oxygen vacancy with incorporated nitrogen near the interface of amorphous HfO2 on amorphous SiO2, model 2, 1.0 Å from interface 1 on the amorphous HfO2 side by TASK (remark: one site in one model; a metastable level in HSE06; includes a wider rearrangement of the stack; an unsure charge correction; the same calculation in HSE06 missed its lab check) -> (+4/+3) charge transition level above the VBM of amorphous HfO2 1.36 eV